DFT results

Calculations on an In atom (bonded to 6 O; 3.78 Å from the defect) at an O vacancy (charge +2; the missing O was bonded to 2 In and 1 Ga; nearest metals Ga at 2.1 Å, In at 2.2 Å, In at 2.3 Å, In at 3.2 Å and Zn at 3.3 Å) in amorphous 3:1:1 indium-gallium-zinc oxide with LAK on r²SCAN geometries (remark: such values missed their lab check, which had only other elements; a learned potential made the glass; includes a lasting rearrangement of the glass; the sign means little, as η is near 1) yield a C_Q (e²qQ/h) of ¹¹⁵In of 97 MHz. With HSE06, we obtain for a substitutional Gd impurity at the Mo site in 3R-MoS2 a shortest Gd–S bond length, q = -1 of 2.61 angstrom, a gadolinium displacement from the lattice site in the -1 charge state of 0.01 angstrom, a shortest Gd–S bond length, q = -2 of 2.61 angstrom, a gadolinium displacement from the lattice site in the -2 charge state of 0.01 angstrom, a shortest Gd–S bond length, q = -3 of 2.61 angstrom and a gadolinium displacement from the lattice site in the -3 charge state of 0.02 angstrom. With harmonic transition-state theory on optB88-vdW//rev-vdW-DF2, we obtain for the reaction AlH3(N(CH3)3)* → AlH2(N(CH3)3)* + H* on Al/Co-terminated CoAl(110) precovered with 3.3 CH2CHCH2 per nm² (cell cross-section 0.91 nm^2) (remark: the same calculation in rev-vdW-DF2 missed its lab check on clean surfaces' barriers; may be too fast, as any rise to the separated fragments isn't counted) a decadic logarithm of the forward rate coefficient in s⁻¹ at 200 °C of 10.4, a decadic logarithm of the forward rate coefficient in s⁻¹ at 300 °C of 10.9, a decadic logarithm of the forward rate coefficient in s⁻¹ at 400 °C of 11.3 and a log10 of the reactive sticking coefficient at 300 °C, neglecting site blocking by the layer of 0.0. Calculations on N migration toward the interior of NiSi at its Ni/Si-terminated (010) facet (axis order b < a < c, weakest-bound atom of the adsorbed N layer, 10.4 nm⁻² or 6 per cell, with the others on the surface, most stable surface site to most stable site (depth ≤ 2.15 Å)) with RPBE + harmonic transition-state theory on rescaled rev-vdW-DF2 geometries and vibrations (remark: not checked against measurements; a lower route may have been missed; the saddle leads to a state with a displaced host atom) yield a log₁₀ rate constant (s⁻¹) at 200 °C of -3.4, a log₁₀ rate constant (s⁻¹) at 300 °C of -0.5 and a log₁₀ rate constant (s⁻¹) at 400 °C of 1.5. With RPBE//r²SCAN+rVV10, we obtain for the reaction HBr(g) → Br(surface) + 1/2 H2(g) on initially clean Ir(100) after adsorption of 13.6 Br atoms per nm² (1.18 nm^2 surface supercell) (remark: r2SCAN+rVV10 missed its lab check; a rebuilt layer, which a real surface needn't reach) a cumulative average reaction energy up to this coverage, starting from zero of -0.15 eV. Calculations on interstitial hydrogen in amorphous indium tin zinc oxide (In:Sn:Zn = 4:1:1) (averaged over sites) with HISS (remark: a learned potential made the glass; leaves out levels buried in the valence band, so may be too shallow) yield a filled Kohn-Sham level of H relative to the conduction band minimum, charge -1 of -2.20 eV. Calculations on Ga on W's site in amorphous W39Si23N38 (mean over sites) with PBEsol on r²SCAN geometries (remark: not checked against measurements; a learned potential made the glass; some hops don't start from their lowest state; sites were chosen for an easy hop of the host's atom) yield a binding energy of the solute–V_W pair at neighbouring sites (positive = bound) of 0.22 eV. Calculations on the band of the Si-N stretch of NH2 bonded to Hf and Si (one mode per cell) at the reacting site after the step N-H* + HfCl4 → N-HfCl3* + HCl on a-Si3N4 surface model with NH2 and NH terminations (areal densities of 4.3 and 4.3 nm⁻², respectively) (supercell cross-section 1.2 nm²) with r²SCAN+rVV10 (remark: such values missed their lab check in r2SCAN+rVV10; one small patch, and a learned potential made the glass; the product may have lower forms) yield a ν̃_harm of 760 cm⁻¹ and a harmonic freq. (deuterated, H → D) of 740 cm⁻¹.